Calculated properties

r2SCAN run on InGaP2 (R3m), R3m atomic arrangement with 12% mixed pairs finished: theoretical density = 4.453 g/cm³, avg. NN distance r_NN = 2.429 angstrom, cell length a = 4.014 angstrom, length of lattice vector c = 79.05 angstrom
OFR2 run on RbTiBr3 (P63/mmc), (11-20) plane strained biaxially by -2.4% (remark: doubtful: the k-mesh, or the interpolation on it, may be too coarse) finished: net magnetic moment μ = 0.28 μ_B/atom
GW (G0W0 from r²SCAN) run on Pb2LaBiO6 (C2/m) finished: computed min. direct gap = 3.010 eV
r²SCAN+rVV10 run on Hf4ZrS8Te2 (P3m1) finished: volume = 24.0 Å³ per atom
rev-vdW-DF2 run on BiAs2ScSe2Te4 (Pm) finished: formation enthalpy = -0.36 eV/atom
r2SCAN run on LaPd5 (F-43m), in the LaCu5 lattice finished: polycrystalline Poisson's ratio ν (Hill average) = 0.381, polycrystalline longitudinal sound velocity = 5.665 km s⁻¹, transverse sound velocity v_t of the polycrystalline aggregate = 2.485 km s⁻¹, Θ_D (elastic) = 337.4 K
MACE-MPA-0 (machine-learned potential) run on NaO2Cl (C2/c) finished: volume = 15.9 Å³ per atom
r²SCAN+D3(BJ) run on C6H4F4Br2P2 (P-1) finished: volume = 15.6 Å³ per atom
HSE03 run on V5RuGe2 (P-4m2) finished: computed band gap E_g = 0.00 eV
PBEsol run on Ti3Co2Cu2 (I4/mmm), external pressure of 12 GPa finished: volume = 12.1 Å³ per atom
r2SCAN run on HfMnIr2Co2Al2 (P-4m2) (remark: doubtful: it includes the strain energy of another functional's geometry) finished: formation enthalpy = -0.78 eV/atom
LDA run on FeCo2Ni9 (P4/mmm), external pressure of 8 GPa finished: volume = 9.8 Å³ per atom
r2SCAN run on CaPtP6 (C2/m), in the SrPtP6 lattice finished: Θ_D (elastic) = 297.3 K
SCAN+rVV10 run on ZrV2C2 (Immm) (remark: doubtful: it includes the strain energy of another functional's geometry) finished: formation enthalpy = -0.76 eV/atom
PBEsol run on CdPb4Te5 (I4/mmm) finished: minimum optical phonon frequency ω_min at the Γ point (imaginary modes negative) = -39.12 1/cm
BEEF-vdW run on Fe2AlGe (Fmm2), no spin finished: DOS within ~0.4 eV of E_F = 0.907 states/eV per atom